Hf2S4Se4SnTi in #12
functional: PET-MAD-S 1.6 (machine-learned potential)
remark: doubtful: it includes the strain energy of another functional's geometry
energy of mixing from HfTiS2Se2 and HfSnS2Se2 in the P2/m structure: 7.250 meV/atom